First-principles data

Formula  Symmetry  System  Functional  Remark  Result
Pd₃Nb₂Se₈  Pbam, #55  (010)-plane biaxial strain: -2.4%  DFT-PBE  -  hole effective mass m_h* harmonically averaged over directions 1.386 m_e; elastic strain energy 5.850 meV atom⁻¹; average in-plane stress (σ_xx + σ_yy)/2 (tensile > 0) -1.716 GPa
Zn2GaIn3O8  Cm  -  DFT (LDA)  doubtful  hole effective mass m_h* harmonically averaged over directions 0.817 m_e